Crystal & Space group & System & experiment & Method & Result \\
\hline
UFeIr$_2$ & #123 & - & - & r2SCAN meta-GGA & density 17.57 g/cm³; energy above competing phases 8 meV/atom; cohesive energy 6.60 eV/atom; states at Fermi level 0.75 per eV per atom \\
Ba$_2$In$_2$Sb$_3$ & #12 & - & - & r2SCAN meta-GGA & density 5.67 g/cm³; energy above competing phases 43 meV/atom; cohesive energy 3.17 eV/atom; states at Fermi level 0.18 per eV per atom \\
C15 Laves phase CeIr$_2$ & - & - & - & DFT (PBEsol) & density 16.34 g/cm³; energy above competing phases -127 meV/atom; states at Fermi level 1.68 per eV per atom \\
Y2NiGaGe5 & Amm2 & - & - & r2SCAN meta-GGA & density 6.43 g/cm³; energy above competing phases 35 meV/atom; cohesive energy 4.45 eV/atom; states at Fermi level 0.36 per eV per atom \\
Nb$_8$Mo$_8$Al$_4$C$_{12}$O & #194 & non-spin-polarized & - & r2SCAN meta-GGA & density 7.33 g/cm³; cohesive energy 6.73 eV/atom; states at Fermi level 0.39 per eV per atom \\
NaNbO$_3$ & #161 & - & NaNbO3 (orthorhombic, Pbcm): density = 4.55 g/cm³ & r2SCAN meta-GGA & density 4.55 g/cm³; energy above competing phases -51 meV/atom; cohesive energy 5.95 eV/atom \\
Zn$_4$Cr$_3$V(P$_2$O$_7$)$_4$ & #1 & - & - & r2SCAN+U & density 3.92 g/cm³; energy above competing phases 31 meV/atom \\
Ba2 Co1 Cu2 Ho1 O7 & Pmc2$_1$, no. 26 & - & - & r2SCAN+U & density 6.81 g/cm³ \\
YCoSi$_2$ & #63 & - & - & r2SCAN meta-GGA & density 5.26 g/cm³; energy above competing phases -6 meV/atom; cohesive energy 5.29 eV/atom; states at Fermi level 0.44 per eV per atom \\
Ba$_{16}$FeGe$_{15}$Si$_{16}$ & #146 & - & - & r2SCANh & density 4.93 g/cm³; energy above competing phases 67 meV/atom \\
SrEu$_2$Zn & #63 & - & - & r2SCAN+rVV10 & density 5.22 g/cm³; energy above competing phases 55 meV/atom; cohesive energy 2.21 eV/atom; states at Fermi level 0.93 per eV per atom \\
Mg$_3$Ag$_7$In$_2$ & #139 & - & - & r2SCAN meta-GGA & density 8.00 g/cm³; energy above competing phases 2 meV/atom; cohesive energy 2.65 eV/atom; states at Fermi level 0.22 per eV per atom \\
Rb$_2$SnAs$_2$Se$_6$ & #147 & - & - & vdW-DF3-opt2 & density 4.52 g/cm³; energy above competing phases -2 meV/atom \\
ZrTiC & C2/m & - & - & r2SCAN meta-GGA & density 5.49 g/cm³; energy above competing phases 49 meV/atom; cohesive energy 6.70 eV/atom; states at Fermi level 0.64 per eV per atom \\
Tl$_2$CO$_3$ & #12 & - & density = 7.11 g/cm³ (monoclinic, 298 K) & r2SCAN+rVV10 & density 7.60 g/cm³; cohesive energy 4.74 eV/atom \\
LuPt$_2$Cu$_3$ & #160 & - & - & r2SCAN+rVV10 & density 14.30 g/cm³; energy above competing phases 39 meV/atom; cohesive energy 5.45 eV/atom; states at Fermi level 0.30 per eV per atom \\